Computed values

formula & symmetry & system & theory & remark & result \\
\hline
Si3CO8 & C2 & - & PBE+D3 & - & harmonic mean of the directional hole effective masses 2.132 m_0 \\
Ga3AlO6 & Cm & +1.6% uniaxial strain along [010] & DFT (PBE) & doubtful & harmonic mean of the directional hole effective masses 3.760 m_0 \\
wurtzite MgTe & P63mc & - & DFT (PBE) & - & harmonic mean of the directional hole effective masses 0.455 m_0; Hill shear modulus 12.05 GPa; Young's modulus (Voigt–Reuss–Hill average) 32.34 GPa; C$_{11}$ 51.34 GPa; C$_{12}$ 28.01 GPa \\
ordered AlAs$_{0.5}$Sb$_{0.5}$ & Pmn2$_{1}$ & - & DFT (PBEsol) & - & harmonic mean of the directional hole effective masses 0.332 m_0; Hill shear modulus 33.37 GPa; Young's modulus (Voigt–Reuss–Hill average) 84.81 GPa; Voigt-Reuss-Hill Poisson ratio ν$_{VRH}$ 0.271; empirically predicted hardness H$_{V}$ 5.039 GPa \\
ordered Ga$_{0.5}$Al$_{0.5}$N & P3m1 & - & DFT (PBE) & - & harmonic mean of the directional hole effective masses 0.723 m_0 \\
MgCdZn$_{2}$O$_{4}$ & Pmm2 & (100) biaxial strain, ε$_{∥}$ = -3%, ε$_{⊥}$ = 0 & r2SCAN meta-GGA & doubtful & harmonic mean of the directional hole effective masses 0.723 m_0 \\
alpha-quartz silicon dioxide & P3$_{2}$21 & (0001) biaxial strain, ε$_{∥}$ = +2.4%, ε$_{⊥}$ = 0 & r2SCAN meta-GGA & doubtful & harmonic mean of the directional hole effective masses 3.413 m_0 \\
BaSrMoWO8 & I-4 & on the lattice of BaCaMoWO8 & DFT (PBEsol) & doubtful & harmonic mean of the directional hole effective masses 2.534 m_0 \\
W$_{3}$MoS$_{6}$Se$_{2}$ & Imm2 & -2% (010) biaxial strain & DFT-LDA & - & harmonic mean of the directional hole effective masses 0.812 m_0; strain-induced change in total energy 13.48 meV per atom; mean biaxial stress (tension positive) -6.315 GPa \\
Sc2TaNbO8 & P2 & +6.75% shear strain between [010] and [100] & DFT-LDA & doubtful & harmonic mean of the directional hole effective masses 3.299 m_0 \\
BaAg$_{2}$SnS$_{4}$ & I222 & +4.5% shear deformation between [100] and [010] & revPBE & - & harmonic mean of the directional hole effective masses 0.502 m_0; strain-induced change in total energy 2.389 meV per atom; σ$_{shear}$ 0.621 GPa \\
Al$_{4}$As$_{6}$GaIn & #21 & +2.4% biaxial strain in the (001) plane & r2SCAN meta-GGA & - & harmonic mean of the directional hole effective masses 0.204 m_0; strain-induced change in total energy 9.012 meV per atom; mean biaxial stress (tension positive) 2.494 GPa \\
aluminium niobate & P-4m2 & - & DFT (PBE) & doubtful & harmonic mean of the directional hole effective masses 1.046 m_0 \\
RbAu3S2 & C2/m & -2.25% uniaxial strain along [010] & DFT (PBE) & doubtful & harmonic mean of the directional hole effective masses 0.367 m_0 \\
InGa$_{3}$AlP$_{5}$ & R3m & +2.25% (0001) biaxial strain & DFT (PBEsol) & - & harmonic mean of the directional hole effective masses 0.237 m_0; strain-induced change in total energy 11.26 meV per atom; mean biaxial stress (tension positive) 3.654 GPa \\
ordered Sn$_{0.75}$Ge$_{0.25}$O & Cm & under 4 GPa & DFT-LDA & - & harmonic mean of the directional hole effective masses 0.862 m_0 \\
yttrium orthoaluminate & Imma & - & r2SCAN meta-GGA & doubtful & harmonic mean of the directional hole effective masses 1.021 m_0 \\
ordered Ti$_{0.75}$Zr$_{0.25}$O$_{2}$ & P-4m2 & - & DFT (PBEsol) & doubtful & harmonic mean of the directional hole effective masses 1.107 m_0 \\
Al4As3Sb & Amm2 & - & r2SCAN meta-GGA & - & harmonic mean of the directional hole effective masses 0.251 m_0 \\
PbCdSe$_{2}$ & Cm & - & DFT (PBEsol) & - & harmonic mean of the directional hole effective masses 0.707 m_0 \\
lithium bismuthate & R-3 & at the lattice parameters of LiNbO$_{3}$ & DFT (PBE) & doubtful & harmonic mean of the directional hole effective masses 2.311 m_0 \\
valentinite (diantimony trioxide) & - & - & DFT (PBEsol) & - & harmonic mean of the directional hole effective masses 0.810 m_0 \\
orthorhombic silicon diselenide & - & -1.5% (001) biaxial strain & r²SCAN+rVV10 & - & harmonic mean of the directional hole effective masses 1.178 m_0; strain-induced change in total energy 1.460 meV per atom; mean biaxial stress (tension positive) -0.458 GPa \\
Ga$_{2}$Al$_{5}$As$_{7}$ & C2 & -1.5% (100) biaxial strain & DFT (PBE) & - & harmonic mean of the directional hole effective masses 0.202 m_0 \\
LiAuIn2Se4 & I-4 & - & DFT (PBEsol) & - & harmonic mean of the directional hole effective masses 0.150 m_0 \\
Ga4TeSeS2 & P3m1 & - & optB88-vdW & - & harmonic mean of the directional hole effective masses 0.255 m_0 \\
BiScAl$_{2}$O$_{6}$ & I-42m & - & DFT (PBEsol) & - & harmonic mean of the directional hole effective masses 0.979 m_0 \\
HgInGaTe$_{4}$ & I-4 & +2.25% (001) biaxial strain & DFT (PBEsol) & - & harmonic mean of the directional hole effective masses 0.153 m_0 \\
HfGe2TiO8 & C2/m & +1% biaxial strain in the (010) plane & DFT (PBEsol) & - & harmonic mean of the directional hole effective masses 1.848 m_0; strain-induced change in total energy 2.264 meV per atom; mean biaxial stress (tension positive) 3.733 GPa \\
PbZnSSe & P3m1 & under 4 GPa & DFT (PBE) & - & harmonic mean of the directional hole effective masses 0.659 m_0 \\
In$_{3}$GaSe$_{3}$S & P3m1 & - & PBE+D2 & - & harmonic mean of the directional hole effective masses 0.163 m_0 \\
Sc2Ge2Se5 & P-3m1 & - & GLLB-SC & - & harmonic mean of the directional hole effective masses 0.459 m_0 \\